Calculated properties

| compound | symmetry | theory | lowest optical phonon at the zone centre (negative if imaginary) [cm⁻¹] |
|---|---|---|---|
| tetragonal Cl4 K2 Te1 | I4/mmm | PBE0 | 44.44 |